DFT results

compound	space group	case	theory	remark	formation energy [eV]
monoclinic Sn3Ge2SiN8	#8	neutral Si-on-Sn antisite defect (Si(Sn)) (4-fold site), 28-atom host supercell, chemical potentials taken from the elemental phases	r2SCAN+D3(BJ)	doubtful: the cell isn't fully relaxed	-1.75
Hg6ZnSe3Te4	Cm	neutral Te vacancy (site 1 of 4), 42-atom cell, from the pure elements	HSE06	doubtful: it includes the strain energy of another functional's geometry	1.91